When the gas-phase reaction of AlH(CH₃)₂ with SiH₃N(CH₃)₂ to give AlH(N(CH₃)₂)(CH₃) and SiH₃CH₃ is calculated with transition-state theory with Eckart tunneling on CCSD(T)//ωB97X-D3(BJ) (remark: not checked against measurements; overstated, as the saddle lies below the reactants), the base-10 logarithm of the limiting high-pressure rate constant k_∞ in cm³ molecule⁻¹ s⁻¹ at 100 °C is -18.6, the base-10 logarithm of the limiting high-pressure rate constant k_∞ in cm³ molecule⁻¹ s⁻¹ at 200 °C is -18.2, the base-10 logarithm of the limiting high-pressure rate constant k_∞ in cm³ molecule⁻¹ s⁻¹ at 300 °C is -17.8 and the base-10 logarithm of the limiting high-pressure rate constant k_∞ in cm³ molecule⁻¹ s⁻¹ at 400 °C is -17.5.
We ran transition-state theory with Eckart tunneling on PBE0-D3(BJ)//ωB97X-D3(BJ) on the formation of MoOF₂ and CO₂ from MoO₂F₂ and CO by gas-phase O-atom transfer (remark: the same calculation in ωB97M-V missed its lab check on rates; needs a change of spin, so may be far slower) and found that its log₁₀ k_∞ at 100 °C (singlet PES, k_∞ in cm³ molec⁻¹ s⁻¹) is -26.9, its log₁₀ k_∞ at 200 °C (singlet PES, k_∞ in cm³ molec⁻¹ s⁻¹) is -24.0, its log₁₀ k_∞ at 300 °C (singlet PES, k_∞ in cm³ molec⁻¹ s⁻¹) is -22.1 and its log₁₀ k_∞ at 400 °C (singlet PES, k_∞ in cm³ molec⁻¹ s⁻¹) is -20.8.
When the gas-phase reaction SiCl3(CH2CH2CH3) + cyclo[OSiH2OSiH2OSiH2] → SiCl2(CH2CH2CH3)(OSiH2OSiH2OSiH2Cl) (second reactant: a molecular model of a siloxane ring of three Si; surface modeled: silica) is calculated with transition-state theory with Eckart tunneling on ωB97M-V//ωB97X-D3(BJ) (remark: not checked against measurements; part of the path wasn't followed, so the barrier may be higher), the base-10 logarithm of the limiting high-pressure rate constant k_∞ in cm³ molecule⁻¹ s⁻¹ at 100 °C is -31.8, the base-10 logarithm of the limiting high-pressure rate constant k_∞ in cm³ molecule⁻¹ s⁻¹ at 200 °C is -28.4, the base-10 logarithm of the limiting high-pressure rate constant k_∞ in cm³ molecule⁻¹ s⁻¹ at 300 °C is -26.1 and the base-10 logarithm of the limiting high-pressure rate constant k_∞ in cm³ molecule⁻¹ s⁻¹ at 400 °C is -24.5.
We ran transition-state theory with Eckart tunneling on ωB97M-V//ωB97X-D3(BJ) on the gas-phase silylation Ru(dmpd)2 + SiH4 → Ru(SiH3)(dmpd) + Hdmpd (Hdmpd: 2,4-dimethyl-1,3-pentadiene, dmpd: 2,4-dimethylpentadienyl) (remark: not checked against measurements; in ωB97M-V at 300 °C it's limited by the products' separation, so only an upper bound; part of the path wasn't followed, so the barrier may be higher) and found that its base-10 logarithm of the limiting high-pressure rate constant k_∞ in cm³ molecule⁻¹ s⁻¹ at 100 °C is -31.1, its base-10 logarithm of the limiting high-pressure rate constant k_∞ in cm³ molecule⁻¹ s⁻¹ at 200 °C is -25.4, its base-10 logarithm of the limiting high-pressure rate constant k_∞ in cm³ molecule⁻¹ s⁻¹ at 300 °C is -21.7 and its base-10 logarithm of the limiting high-pressure rate constant k_∞ in cm³ molecule⁻¹ s⁻¹ at 400 °C is -19.2.
When the gas-phase formation of Al(OOH)F₂ and HF from AlF₃ and H₂O₂ by protonolysis is calculated with transition-state theory with Eckart tunneling on ωB97M-V//ωB97X-D3(BJ) (remark: this method missed its lab check on rates; overstated, as the saddle lies below the reactants; the pair may be trapped as a complex), the base-10 logarithm of the limiting high-pressure rate constant k_∞ in cm³ molecule⁻¹ s⁻¹ at 100 °C is -13.6, the base-10 logarithm of the limiting high-pressure rate constant k_∞ in cm³ molecule⁻¹ s⁻¹ at 200 °C is -13.3, the base-10 logarithm of the limiting high-pressure rate constant k_∞ in cm³ molecule⁻¹ s⁻¹ at 300 °C is -13.2 and the base-10 logarithm of the limiting high-pressure rate constant k_∞ in cm³ molecule⁻¹ s⁻¹ at 400 °C is -13.1.
When the ligand-exchange pathway from ZnCl₂ + Si₂H₆ to ZnHCl + SiH₃SiH₂Cl in the gas phase is calculated with transition-state theory with Eckart tunneling on r²SCAN-D4//ωB97X-D3(BJ) (remark: not checked against measurements), the base-10 logarithm of the limiting high-pressure rate constant k_∞ in cm³ molecule⁻¹ s⁻¹ at 100 °C is -25.0, the base-10 logarithm of the limiting high-pressure rate constant k_∞ in cm³ molecule⁻¹ s⁻¹ at 200 °C is -22.5, the base-10 logarithm of the limiting high-pressure rate constant k_∞ in cm³ molecule⁻¹ s⁻¹ at 300 °C is -20.9 and the base-10 logarithm of the limiting high-pressure rate constant k_∞ in cm³ molecule⁻¹ s⁻¹ at 400 °C is -19.7.
When the gas-phase protolysis AlF3 + HCOOH → Al(HCOO)F2 + HF is calculated with transition-state theory with Eckart tunneling on PBE0-D3(BJ)//ωB97X-D3(BJ) (remark: the same calculation in ωB97M-V missed its lab check on rates; overstated, as the saddle lies below the reactants; the pair may be trapped as a complex), the base-10 logarithm of the limiting high-pressure rate constant k_∞ in cm³ molecule⁻¹ s⁻¹ at 100 °C is -9.4, the base-10 logarithm of the limiting high-pressure rate constant k_∞ in cm³ molecule⁻¹ s⁻¹ at 200 °C is -9.6, the base-10 logarithm of the limiting high-pressure rate constant k_∞ in cm³ molecule⁻¹ s⁻¹ at 300 °C is -10.1 and the base-10 logarithm of the limiting high-pressure rate constant k_∞ in cm³ molecule⁻¹ s⁻¹ at 400 °C is -10.6.
When the gas-phase reaction Si(CH3)2(N(CH3)2)2 + C6H5OH → Si(CH3)2(OC6H5)(N(CH3)2) + HN(CH3)2 (second reactant: a molecular model of a phenolic hydroxyl; surface modeled: an oxidised carbon mask, or a resist) is calculated with transition-state theory with Eckart tunneling on r²SCAN-D4//ωB97X-D3(BJ) (remark: not checked against measurements; part of the path wasn't followed, so the barrier may be higher), the base-10 logarithm of the limiting high-pressure rate constant k_∞ in cm³ molecule⁻¹ s⁻¹ at 100 °C is -23.2, the base-10 logarithm of the limiting high-pressure rate constant k_∞ in cm³ molecule⁻¹ s⁻¹ at 200 °C is -21.8, the base-10 logarithm of the limiting high-pressure rate constant k_∞ in cm³ molecule⁻¹ s⁻¹ at 300 °C is -20.9 and the base-10 logarithm of the limiting high-pressure rate constant k_∞ in cm³ molecule⁻¹ s⁻¹ at 400 °C is -20.3.
We ran transition-state theory with Eckart tunneling on r²SCAN-D4//ωB97X-D3(BJ) on the gas-phase formation of Ti(NH₂NH)I₃ and HI from TiI₄ and N₂H₄ by protonolysis (remark: the same calculation in ωB97M-V missed its lab check on rates; overstated, as the saddle lies below the reactants) and found that its base-10 logarithm of the limiting high-pressure rate constant k_∞ in cm³ molecule⁻¹ s⁻¹ at 100 °C is -10.6, its base-10 logarithm of the limiting high-pressure rate constant k_∞ in cm³ molecule⁻¹ s⁻¹ at 200 °C is -11.4, its base-10 logarithm of the limiting high-pressure rate constant k_∞ in cm³ molecule⁻¹ s⁻¹ at 300 °C is -11.9 and its base-10 logarithm of the limiting high-pressure rate constant k_∞ in cm³ molecule⁻¹ s⁻¹ at 400 °C is -12.2.
When the reaction in which gaseous Ir(acac)(CO)₂ and BCl₃ swap ligands to produce gaseous IrCl(CO)₂ and BCl₂OC(CH₃)(CHC(CH₃)(O)) (acac: acetylacetonate) is calculated with transition-state theory with Eckart tunneling on r²SCAN-D4//ωB97X-D3(BJ) (remark: not checked against measurements; overstated, as the saddle lies below the reactants), the base-10 logarithm of the limiting high-pressure rate constant k_∞ in cm³ molecule⁻¹ s⁻¹ at 100 °C is -16.8, the base-10 logarithm of the limiting high-pressure rate constant k_∞ in cm³ molecule⁻¹ s⁻¹ at 200 °C is -16.4, the base-10 logarithm of the limiting high-pressure rate constant k_∞ in cm³ molecule⁻¹ s⁻¹ at 300 °C is -16.2 and the base-10 logarithm of the limiting high-pressure rate constant k_∞ in cm³ molecule⁻¹ s⁻¹ at 400 °C is -16.0.
We ran transition-state theory with Eckart tunneling on r²SCAN-D4//ωB97X-D3(BJ) on the gas-phase reaction Ru(tmm)(CO)2 + HOSiH2OSiH2OH → RuH(OSiH2OSiH2OH)(tmm)(CO)2 (second reactant: a molecular model of a pair of neighbouring silanols; surface modeled: silica; tmm: trimethylenemethane) (remark: not checked against measurements; in ωB97M-V at 300 °C it's limited by the product's own Gibbs energy, so only an upper bound; the pair has a much lower bound form, so the molecule may stay on the site instead; the new group bends back onto the metal, which a surface may not allow; a proton relay through the neighboring OH wasn't searched, and can be far lower; a species has a lower, rearranged form; needs a change of spin, so may be far slower; a species is a high-lying triplet, not what would really form) and found that its log₁₀ k_∞ at 100 °C (singlet PES, k_∞ in cm³ molec⁻¹ s⁻¹) is -25.9, its log₁₀ k_∞ at 200 °C (singlet PES, k_∞ in cm³ molec⁻¹ s⁻¹) is -23.6, its log₁₀ k_∞ at 300 °C (singlet PES, k_∞ in cm³ molec⁻¹ s⁻¹) is -22.1 and its log₁₀ k_∞ at 400 °C (singlet PES, k_∞ in cm³ molec⁻¹ s⁻¹) is -21.1.
We ran transition-state theory with Eckart tunneling on r²SCAN-D4//ωB97X-D3(BJ) on the gas-phase protolysis Ni(CH2CHCH2)Cp + CH3OH → Ni(CH2CHCH2)(CH3O) + CpH (remark: the same calculation in ωB97M-V missed its lab check on rates) and found that its base-10 logarithm of the limiting high-pressure rate constant k_∞ in cm³ molecule⁻¹ s⁻¹ at 100 °C is -26.9, its base-10 logarithm of the limiting high-pressure rate constant k_∞ in cm³ molecule⁻¹ s⁻¹ at 200 °C is -23.0, its base-10 logarithm of the limiting high-pressure rate constant k_∞ in cm³ molecule⁻¹ s⁻¹ at 300 °C is -20.9 and its base-10 logarithm of the limiting high-pressure rate constant k_∞ in cm³ molecule⁻¹ s⁻¹ at 400 °C is -19.8.
We ran transition-state theory with Eckart tunneling on PBE0-D3(BJ)//ωB97X-D3(BJ) on the vapor-phase reaction between the acetylacetonato complex Rh(acac) and NH₃ yielding RhH(acac)(NH₂) (acac: acetylacetonate) (remark: the same calculation in ωB97M-V missed its lab check on rates; a ground state's spin is unsure; needs a change of spin, so may be far slower; may be far slower at low pressure) and found that its log₁₀ k_∞ at 100 °C (singlet PES, k_∞ in cm³ molec⁻¹ s⁻¹) is -13.1, its log₁₀ k_∞ at 200 °C (singlet PES, k_∞ in cm³ molec⁻¹ s⁻¹) is -13.3, its log₁₀ k_∞ at 300 °C (singlet PES, k_∞ in cm³ molec⁻¹ s⁻¹) is -13.3 and its log₁₀ k_∞ at 400 °C (singlet PES, k_∞ in cm³ molec⁻¹ s⁻¹) is -13.4.
We ran transition-state theory with Eckart tunneling on CCSD(T)//ωB97X-D3(BJ) on the ligand-exchange pathway from In(CH₃)₃ + BCl₃ to In(CH₃)₂Cl + BCl₂CH₃ in the gas phase (remark: not checked against measurements; its basis overbinds saddles with such heavy atoms, so the barrier is probably too low) and found that its base-10 logarithm of the limiting high-pressure rate constant k_∞ in cm³ molecule⁻¹ s⁻¹ at 100 °C is -17.6, its base-10 logarithm of the limiting high-pressure rate constant k_∞ in cm³ molecule⁻¹ s⁻¹ at 200 °C is -17.1, its base-10 logarithm of the limiting high-pressure rate constant k_∞ in cm³ molecule⁻¹ s⁻¹ at 300 °C is -16.7 and its base-10 logarithm of the limiting high-pressure rate constant k_∞ in cm³ molecule⁻¹ s⁻¹ at 400 °C is -16.4.
We ran transition-state theory with Eckart tunneling on PW6B95-D3(BJ)//ωB97X-D3(BJ) on the gas-phase silylation Ni(CH2CHCH2)Cp + SiH4 → Ni(SiH3)Cp + CH3CHCH2 (remark: not checked against measurements; part of the path wasn't followed, so the barrier may be higher; needs a change of spin, so may be far slower) and found that its log₁₀ k_∞ at 100 °C (singlet PES, k_∞ in cm³ molec⁻¹ s⁻¹) is -25.1, its log₁₀ k_∞ at 200 °C (singlet PES, k_∞ in cm³ molec⁻¹ s⁻¹) is -22.5, its log₁₀ k_∞ at 300 °C (singlet PES, k_∞ in cm³ molec⁻¹ s⁻¹) is -20.8 and its log₁₀ k_∞ at 400 °C (singlet PES, k_∞ in cm³ molec⁻¹ s⁻¹) is -19.5.
When the vapor-phase conversion of MoCl₄ to Mo(N(CH₃)₂)Cl₃ by ligand exchange with SiH₃N(CH₃)₂ (byproduct SiH₃Cl) is calculated with transition-state theory with Eckart tunneling on r²SCAN-D4//ωB97X-D3(BJ) (remark: not checked against measurements; overstated, as the saddle lies below the reactants), the base-10 logarithm of the limiting high-pressure rate constant k_∞ in cm³ molecule⁻¹ s⁻¹ at 100 °C is -15.6, the base-10 logarithm of the limiting high-pressure rate constant k_∞ in cm³ molecule⁻¹ s⁻¹ at 200 °C is -15.6, the base-10 logarithm of the limiting high-pressure rate constant k_∞ in cm³ molecule⁻¹ s⁻¹ at 300 °C is -15.6 and the base-10 logarithm of the limiting high-pressure rate constant k_∞ in cm³ molecule⁻¹ s⁻¹ at 400 °C is -15.5.